Calculated properties

phosphorus-doped oxide (PSG) with 1 P per 8 Si (Si<sub>32</sub>P<sub>4</sub>O<sub>74</sub> cell), reaction Si-O + HCl → Si-Cl + H-O of one molecule with one Si-O bond, attack on Si bonded to 4 O, cleaving one typical 1.62 Å bond to O that bridges 2 Si at 141° | r2SCAN+rVV10 (remark: the glass is a bond-switching model) | zero-point correction to the energy of the molecule beside the bond before it reacts (relative to the free gas and the empty glass) 0.06 eV